CuZnHgBSe₄ (C2, monoclinic) / HSE06 hybrid DFT (remark: doubtful: it includes the strain energy of another functional's geometry) / energy of mixing from CuHg2BSe4 and CuZn2BSe4 in the I-4 structure -12.45 meV/atom